Calculated properties

amorphous In-Ga oxide (In:Ga = 1:5), Ga atom (bonded to 4 O; 3.53 Å from the defect) at an O vacancy (charge 0; the missing O was bonded to 3 Ga; nearest metals Ga at 1.5 Å, Ga at 1.8 Å, Ga at 2.1 Å, Ga at 3.2 Å and Ga at 3.5 Å) | r²SCAN (remark: such values missed their lab check; a learned potential made the glass) | quadrupole coupling C_Q of ⁷¹Ga -16.7 MHz | field-gradient asymmetry η 0.04
gas-phase dissociative electron attachment e⁻ + Hdmap → (CH3)2NCH2CHCH3 + OH⁻, parent molecule: 1-dimethylamino-2-propanol | CCSD(T)//ωB97X-D3(BJ) (remark: not checked against measurements) | thermochemical threshold energy at 0 K 2.36 eV
SiH3(NiPr2) on θ-TaN(0001), clean Ta-terminated slab, associative (non-dissociative) adsorption at 1.12 nm⁻² | vdW-DF2 (remark: the surface is metastable, as it has a lower form; at best metastable, as a reacted form is lower in r2SCAN+rVV10) | shortest bond from adsorbate Si to surface Ta 2.65 Å
bare Ru(0001), Hf(NO3)4 adsorbed on a full inhibitor layer of acetylacetone (enol) (bound by Hacac → C5H7O2* + ½ H2; 2.5 per nm²), 1.57 nm² cell, gas at 10 Pa | transition-state theory on r²SCAN+rVV10 (remark: not checked against measurements; it binds more strongly between the inhibitors; the adsorbed precursor is ionized, so this holds only at about one per cell; with estimated vibrations) | log10 of the equilibrium fractional coverage by the intact molecule, ignoring reactions (250 °C) -4.8
ligand loss from Al(N(CH3)2)2Cl* to give Al(N(CH3)2)Cl* and N(CH3)2* on aluminum/rhodium-terminated RhAl(110) | harmonic transition-state theory on r²SCAN+rVV10//rev-vdW-DF2 (remark: the same calculation in rev-vdW-DF2 missed its lab check on barriers) | log10 of the forward rate constant in s⁻¹ (200 °C) 6.4 | log10 of the forward rate constant in s⁻¹ (300 °C) 7.6 | log10 of the forward rate constant in s⁻¹ (400 °C) 8.5 | log10 of the backward rate constant in s⁻¹ (300 °C, per site at unit coverages) 7.3 | log10 of the reaction probability per collision from the gas (300 °C) 0.0
4H-SiC, B-on-Si substitution next to an O-on-C substitution (B_Si–O_C), 4H polytype, charge 0, spin 1/2, on the hexagonal site of C and the quasi-cubic site of Si, about Cs symmetry, nucleus: Si with 4 C at 1.88 to 1.90 Å, 2.64 Å from the atom with the most spin, mean of 2 alike | r²SCAN on HSE06 geometries | net spin on the atom (in its Voronoi cell) 0.034 electrons
wurtzite-type AlN with boron substituted on 12.5% and gadolinium on 12.5% of the cation sites, stress-free, Al36B6Gd6N48 SQS supercell, one configuration, monodomain | r²SCAN+rVV10 (remark: this method missed its lab check) | piezoelectric constant d33 8.7 pm/V | piezoelectric constant d31 -3.9 pm/V | piezoelectric constant d15 -5.5 pm/V | piezoelectric constant d33,f of a clamped film (along c) 5.42 pm/V
adlayer of Me-amd on Al-terminated RuAl(100), 1.07 nm² cell, Me-amd: N,N'-dimethylacetamidinate | rev-vdW-DF2 | work function (0.9 per nm²) 2.66 eV | mean Bader charge per adsorbate (0.9 per nm²) -1.00 e | work function (1.9 per nm²) 2.26 eV | mean Bader charge per adsorbate (1.9 per nm²) -1.01 e | work function (2.8 per nm²) 2.00 eV | mean Bader charge per adsorbate (2.8 per nm²) -1.02 e